Simulation summary

When MoSeTe [P-6m2, no. 187] (-1% biaxial strain in the (0001) plane) is calculated with DFT (LDA), the energy relative to the unstrained cell is 2.719 meV/atom and the mean in-plane stress, positive in tension is -2.054 GPa.
We ran rVV10 on TiNbN2 [P4/mmm] (-1% uniaxial strain along [100]) (remark: doubtful) and found that its energy relative to the unstrained cell is 0.925 meV/atom.
When Pd₄HfCaP₄ [C2/m, no. 12] (-2% uniaxial strain along [010]) is calculated with MACE-MPA-0 (machine-learned potential), the energy relative to the unstrained cell is 2.199 meV/atom and the uniaxial stress, positive in tension is -2.114 GPa.
We ran rev-vdW-DF2 on ordered SnS₀.₇₅Se₁.₂₅ [Cm, no. 8] (-3% biaxial strain in the (010) plane) and found that its energy relative to the unstrained cell is 11.14 meV/atom and its mean in-plane stress, positive in tension is -2.429 GPa.
We ran MACE-MPA-0 (machine-learned potential) on Zn₂GeSiN₄ [P2₁, no. 4] (+6.75% shear strain between [001] and [010]) and found that its energy relative to the unstrained cell is 14.52 meV/atom and its shear stress is 6.118 GPa.
We ran DFT (LDA) on ordered W₀.₇₅Mo₀.₂₅S₂ [Pmm2, no. 25] (-2.4% biaxial strain in the (010) plane) and found that its energy relative to the unstrained cell is 19.91 meV/atom and its mean in-plane stress, positive in tension is -8.210 GPa.
We ran DFT-r2SCAN on ZnSiN2 [R-3m] (+1.8% shear strain between [0001] and [11-20]) and found that its energy relative to the unstrained cell is 0.597 meV/atom and its shear stress is 1.247 GPa.
When ordered SnS₁.₂₅Se₀.₇₅ [R3m, no. 160] (-0.75% uniaxial strain along [1-100]) is calculated with PET-OMAD-S (machine-learned potential), the energy relative to the unstrained cell is 0.261 meV/atom and the uniaxial stress, positive in tension is -0.495 GPa.
When Nb₂CN [P-3m1, no. 164] (+1% biaxial strain in the (0001) plane) is calculated with PET-OMat-S (machine-learned potential), the energy relative to the unstrained cell is 3.925 meV/atom and the mean in-plane stress, positive in tension is 5.548 GPa.
When Ga3PAs2 [Cc] (+2.25% biaxial strain in the (010) plane, other dimensions held) is calculated with PET-OMat-S+D3(BJ) (machine-learned potential), the energy relative to the unstrained cell is 11.55 meV/atom and the mean in-plane stress, positive in tension is 3.546 GPa.
When kesterite CZTS (+3% uniaxial strain along [100]) is calculated with PET-OMAD-S+D3(BJ) (machine-learned potential), the energy relative to the unstrained cell is 2.256 meV/atom and the uniaxial stress, positive in tension is 1.356 GPa.
We ran MACE-MPA-0 (machine-learned potential) on Zr₂SrBaO₆ [Pmm2, no. 25] (+2.4% uniaxial strain along [001], other dimensions held) and found that its energy relative to the unstrained cell is 5.156 meV/atom and its uniaxial stress, positive in tension is 4.063 GPa.
When tungsten hexachloride [Im-3m, no. 229] (-0.5% biaxial strain in the (001) plane) is calculated with rev-vdW-DF2, the energy relative to the unstrained cell is 0.263 meV/atom and the mean in-plane stress, positive in tension is -0.123 GPa.
When CuAu-ordered Al₀.₅Ga₀.₅As (-1% uniaxial strain along [100]) is calculated with PET-OMAD-S+D3(BJ) (machine-learned potential), the energy relative to the unstrained cell is 0.690 meV/atom and the uniaxial stress, positive in tension is -1.011 GPa.
When tungsten disulfide [P6₃/mmc, no. 194] (+4.5% biaxial strain in the (0001) plane, other dimensions held) is calculated with GFN1-xTB (tight binding), the energy relative to the unstrained cell is 48.33 meV/atom and the mean in-plane stress, positive in tension is 9.249 GPa.
When cubic double perovskite BYNO (+2% biaxial strain in the (111) plane, other dimensions held) is calculated with LAK, the energy relative to the unstrained cell is 12.04 meV/atom and the mean in-plane stress, positive in tension is 6.070 GPa.
We ran rSCAN on a 2D sheet of WSSe (+3% biaxial strain in its plane) and found that its energy relative to the unstrained cell is 27.16 meV/atom and its mean in-plane stress, positive in tension is 4.625 N/m.
When Cs4BiTaCl12 [R-3m] (+1% biaxial strain in the (0001) plane, other dimensions held) is calculated with PET-MAD-S 1.6+D3(BJ) (machine-learned potential), the energy relative to the unstrained cell is 0.506 meV/atom and the mean in-plane stress, positive in tension is 0.247 GPa.
When rhombohedral antimony (-0.5% uniaxial strain along [11-20]) is calculated with MS2, the energy relative to the unstrained cell is 0.111 meV/atom and the uniaxial stress, positive in tension is -0.266 GPa.
We ran PET-OMat-S (machine-learned potential) on Al₂GaInO₆ [R3, no. 146] (+1.6% biaxial strain in the (0001) plane, other dimensions held) and found that its energy relative to the unstrained cell is 7.902 meV/atom and its mean in-plane stress, positive in tension is 7.592 GPa.
When Al₂Cu₅Ni [R-3m, no. 166] (-2% biaxial strain in the (11-20) plane) is calculated with MACE-MPA-0 (machine-learned potential), the energy relative to the unstrained cell is 9.376 meV/atom and the mean in-plane stress, positive in tension is -6.437 GPa.
When ScAl3O6 [R3] (+3.6% uniaxial strain along [0001]) is calculated with rigid-ion Morse (force field), the energy relative to the unstrained cell is 12.60 meV/atom and the uniaxial stress, positive in tension is 12.29 GPa.
We ran DFT (LDA) on Ti₂N₂ClBr [Pmm2, no. 25] (-1.5% biaxial strain in the (001) plane) and found that its energy relative to the unstrained cell is 6.335 meV/atom and its mean in-plane stress, positive in tension is -4.181 GPa.
We ran rev-vdW-DF2 on WSeTe [P-6m2] (+3% biaxial strain in the (0001) plane) and found that its energy relative to the unstrained cell is 21.94 meV/atom and its mean in-plane stress, positive in tension is 4.908 GPa.